DFT (PBE) predicts that the neutral Al vacancy (6-fold site) in Cu2Al3 (P-3m1, #164) (Al-rich limit, 45-atom supercell) (remark: doubtful) has an E_form of 0.28 eV.
MACE-MPA-0 (machine-learned potential) predicts that neutral interstitial Ge in ordered Ge0.5Si2.5N4 (Pm, #6) (pure-element reservoirs, 28-atom supercell) has an E_form of 4.01 eV.
DFT (LDA) gives neutral interstitial Xe in HfWO5 (Pmc21, #26) (pure-element reservoirs, 28-atom supercell) (remark: doubtful: it includes the strain energy of another functional's geometry) an E_form of 0.34 eV.
RPBE predicts that the neutral Ge vacancy (site 3 of 4) in ordered Sn0.375Ge0.625 (Amm2, #38) (Ge-rich limit, 32-atom supercell) (remark: doubtful: it includes the strain energy of another functional's geometry) has an E_form of 1.26 eV.
PET-OMat-S (machine-learned potential) predicts that a neutral N interstitial in wurtzite AlN (P63mc) (48-atom cell, Al-rich) has an E_form of 7.43 eV.
r²SCAN+D3(BJ) gives neutral Mg on the Cl site (site 1 of 2) in Mg3ICl5 (P31m, #157) (pure-element reservoirs, 27-atom supercell) an E_form of 5.95 eV.
DFT (PBEsol) predicts that the neutral Ru vacancy in TiRu2Al (P4/mmm, #123) (pure-element reservoirs, 32-atom supercell) has an E_form of 2.37 eV.
DFT (PBE) predicts that neutral Si on the Pt site in orthorhombic platinum monosilicide (Pnma, #62) (Pt-rich limit, 32-atom supercell) (remark: doubtful: it includes the strain energy of another functional's geometry) has an E_form of 4.46 eV.